First-principles data

In₃GaAl₃P₇ (R3m, #160) by r²SCAN => hole effective mass (harmonic mean over directions) 0.323 m_0
K₅AuO₂Se (P4/mmm, #123) by SCAN (remark: doubtful) => hole effective mass (harmonic mean over directions) 2.235 m_0
pyrochlore Sc₂Si₂O₇ (Fd3̄m, #227), [001]–[110] shear strain: +6.75% by r²SCAN (remark: doubtful) => hole effective mass (harmonic mean over directions) 1.412 m_0
C₆H₈In₂O₄ (P1̄, #2) by TM (remark: doubtful) => hole effective mass (harmonic mean over directions) 1.599 m_0
pyrite PtN₂, +1.6% biaxial strain parallel to (001) by TASK => hole effective mass (harmonic mean over directions) 0.215 m_0
Li3NbO4 (I-42m), on the lattice of Li3VO4 by HSE06 (remark: doubtful) => hole effective mass (harmonic mean over directions) 2.203 m_0
TlZn2I5 (C2), on the lattice of CsZn2I5 by r²SCAN (remark: doubtful) => hole effective mass (harmonic mean over directions) 2.013 m_0
C₂N₂O₆S₂ (C2/c, #15) by r2SCAN+D3(BJ) (remark: doubtful) => hole effective mass (harmonic mean over directions) 9.205 m_0
Li₂MgSnTe₄ (I4̄, #82) by rSCAN => hole effective mass (harmonic mean over directions) 0.453 m_0
KAlSeTe (P222₁, #17) by r²SCAN => hole effective mass (harmonic mean over directions) 0.591 m_0, relative energy E_rel (reference: I212121 ordering) -5.535 meV/atom
AsOF (P2₁, #4), -0.5% biaxial strain parallel to (010) by PBEsol+D3(BJ) => hole effective mass (harmonic mean over directions) 1.805 m_0
C₄H₃N₃ (Pc, #7), under uniaxial strain of +4.5% in the [001] direction, other dimensions fixed by HSE06+D3 (remark: doubtful) => hole effective mass (harmonic mean over directions) 6.280 m_0
Be₂Zn₃Se₃Te₂ (Cm, #8) by r²SCAN (remark: doubtful) => hole effective mass (harmonic mean over directions) 0.467 m_0
C₆H₄BrNO₃ (P2₁/c, #14), at 1 GPa by r2SCAN+rVV10 => hole effective mass (harmonic mean over directions) 1.210 m_0
Mg₅ZnSe₃Te₃ (P3m1, #156), -1.5% biaxial strain parallel to (112̄0) by r²SCAN => hole effective mass (harmonic mean over directions) 0.400 m_0, strain energy 2.811 meV/atom, mean biaxial stress (tension positive) -1.018 GPa
Cs₂InCl₅ (P4/mmm, #123), under uniaxial strain of +1% in the [100] direction, other dimensions fixed by PBEsol (remark: doubtful) => hole effective mass (harmonic mean over directions) 1.621 m_0